r2SCAN gives a dilute Cu solute in BaAu2 (P6/mmm) (remark: it replaces Au; with a chemical potential of -0.87 eV for the replaced atom) a heat of solution with respect to the pure elemental solute of 0.12 eV.

r2SCAN gives dilute-limit Sc incorporation in CaNi₄Sn₂ (#140) (remark: it replaces Ca; with a chemical potential of -1.14 eV for the replaced atom) a heat of solution with respect to the pure elemental solute of -0.97 eV.

r2SCAN gives dilute-limit Mg incorporation in DyTiGe (#129) (remark: it replaces Ti; with a chemical potential of -0.29 eV for the replaced atom) a heat of solution with respect to the pure elemental solute of 0.61 eV.

r2SCAN gives dilute-limit Mn incorporation in CoRu₃ (#187) (remark: it replaces Co; with a chemical potential of 0.0 eV for the replaced atom) a heat of solution with respect to the pure elemental solute of -0.46 eV.

r2SCAN predicts that a dilute Se solute in η2-CuAl (C2/m) (remark: it replaces Al; with a chemical potential of -0.26 eV for the replaced atom) has a heat of solution with respect to the pure elemental solute of 1.31 eV.

r2SCAN predicts that dilute-limit P incorporation in gamma-Cu₉Ga₄ (remark: it replaces Cu; with a chemical potential of -0.11 eV for the replaced atom) has a heat of solution with respect to the pure elemental solute of 0.22 eV.

r2SCAN predicts that a dilute Mg solute in TaRu7 (P-6m2) (remark: it replaces Ru; with a chemical potential of 0.0 eV for the replaced atom) has a heat of solution with respect to the pure elemental solute of 0.60 eV.

r2SCAN gives dilute-limit Sn incorporation in Co₄Pt₅ (#139) (remark: it replaces Pt; with a chemical potential of -0.18 eV for the replaced atom) a heat of solution with respect to the pure elemental solute of -0.43 eV.